* tetragonal germanium(IV) oxide, aluminum replacing germanium paired with a vacant oxygen site (AlGe–VO), charge 0, spin 1/2, about C2v symmetry, nucleus: Ge with 6 O at 1.87 to 1.91 Å, 3.42 Å from the atom with the most spin, mean of 4 alike: r²SCAN on HSE06 geometries (remark: this charge is never the stable one) germanium-73 quadrupole coupling constant (QCC) 14.9 MHz, Voronoi spin population of the atom 0.005 electrons
* hexagonal lanthanum sesquioxide in #164, germanium replacing lanthanum (GeLa), charge 0, spin 1/2, about C3v symmetry, nucleus: Ge with 4 O at 1.89 to 1.93 Å, part of the defect and with the most spin: PBEsol on HSE06 geometries (remark: this charge is never the stable one) germanium-73 quadrupole coupling constant (QCC) 15.0 MHz, Voronoi spin population of the atom 0.390 electrons
* beta-trisilicon tetranitride, germanium replacing silicon paired with hafnium replacing silicon (GeSi–HfSi), charge -1, spin 1/2, about C1 symmetry, nucleus: Ge with 4 N at 1.79 to 1.83 Å, part of the defect, 3.33 Å from the atom with the most spin: HSE06 (remark: this charge is never the stable one) germanium-73 quadrupole coupling constant (QCC) 21.1 MHz, quadrupolar asymmetry parameter η_Q 0.72, Voronoi spin population of the atom 0.002 electrons, PAW-sphere p spin population of the atom 0.001 electrons, d-projected spin magnetization within the atom's PAW sphere 0.001 electrons
* monoclinic zirconium(IV) oxide, germanium replacing zirconium paired with an oxygen interstitial (Ge_Zr–O_i), charge +1, spin 1/2, about C1 symmetry, nucleus: Ge with 6 O at 1.84 to 1.97 Å, part of the defect, 2.69 Å from the atom with the most spin: HSE06 germanium-73 quadrupole coupling constant (QCC) -14.9 MHz, quadrupolar asymmetry parameter η_Q 0.26, Voronoi spin population of the atom -0.004 electrons, s-orbital spin population in the atom's PAW sphere -0.002 electrons, PAW-sphere p spin population of the atom -0.004 electrons
* wurtzite aluminium nitride in #186, germanium replacing aluminum paired with a vacant nitrogen site (GeAl–VN), charge -1, spin 1/2, about Cs symmetry, nucleus: Ge with 3 N at 1.98 to 2.01 Å, part of the defect, 2.86 Å from the atom with the most spin: PBEsol on HSE06 geometries (remark: this charge is never the stable one) germanium-73 quadrupole coupling constant (QCC) 44.9 MHz, Voronoi spin population of the atom 0.097 electrons
* cubic yttrium sesquioxide in #206, germanium replacing yttrium paired with an oxygen interstitial (Ge_Y–O_i), charge +2, spin 1/2, on the Y site with 6 O at a mean 2.28 Å, about C1 symmetry, nucleus: Ge with 5 O at 1.80 to 1.97 Å, part of the defect, 3.09 Å from the atom with the most spin: DD-PBE0 on HSE06 geometries germanium-73 quadrupole coupling constant (QCC) -31.4 MHz, Voronoi spin population of the atom -0.003 electrons
* α-quartz silicon(IV) oxide, gallium replacing silicon paired with germanium replacing silicon (GaSi–GeSi), charge 0, spin 1/2, about C1 symmetry, nucleus: Ge with 4 O at 1.71 to 1.81 Å, part of the defect, 1.81 Å from the atom with the most spin: DD-PBE0 on HSE06 geometries (remark: HSE06, which gave the structure, may spread the hole too far) germanium-73 quadrupole coupling constant (QCC) -40.5 MHz, Voronoi spin population of the atom -0.008 electrons
* wurtzite gallium mononitride, germanium replacing gallium paired with lithium replacing gallium (GeGa–LiGa), charge 0, spin 1/2, about Cs symmetry, nucleus: Ge with 4 N at 1.83 to 1.89 Å, part of the defect, 5.12 Å from the atom with the most spin: r²SCAN on HSE06 geometries germanium-73 quadrupole coupling constant (QCC) 20.9 MHz, Voronoi spin population of the atom 0.001 electrons